Computed values

hexagonal SrC6 in P63/mmc was studied in r2SCAN meta-GGA, where its E_form equals -0.1 eV/atom. tetragonal ordered Mg0.2Cd0.8Cu in P4/mmm was studied in r2SCAN meta-GGA, where its width of the hyperbolic energy window equals 0.00 eV, its CIE 1976 a,b chroma equals 10, its perceptual lightness L* equals 78, its a* equals 10, its CIELAB yellow-blue coordinate b* equals -1 and its smallest principal value of ħω_p equals 8.23 eV.